Crystal  Space group  Method  Maximum n-type thermoelectric figure of merit at 600 K (κ<sub>L</sub> scaled from 300 K)
ZnCd<sub>2</sub>Se<sub>3</sub>  Imm2  derived from AMSET without the carriers' screening of phonons (r²SCAN's bands fitted to HSE06's, with spin-orbit coupling), and from the phonons' Boltzmann equation (r²SCAN+rVV10)  0.104